1. potassium sodium iron chloride K3NaFeCl6 (#12): r2SCAN+U+rVV10 per-atom electron population of the occupied K(3p) states 6.0, normalized first moment of the occupied K 3p projected density of states about the VBM -12.65 eV, per-atom electron population of the occupied Fe(3d) states 6.2, normalized first moment of the occupied Fe 3d projected density of states about the VBM -3.42 eV, per-atom electron population of the occupied Cl(3p) states 5.7, normalized first moment of the occupied Cl 3p projected density of states about the VBM -2.25 eV
2. YMo16O44 (P1): r2SCAN+U per-atom electron population of the occupied Y(4d) states 1.0, normalized first moment of the occupied Y 4d projected density of states about the VBM -4.88 eV, per-atom electron population of the occupied Mo(4d) states 3.5, normalized first moment of the occupied Mo 4d projected density of states about the VBM -5.27 eV, per-atom electron population of the occupied O(2p) states 4.8, normalized first moment of the occupied O 2p projected density of states about the VBM -4.20 eV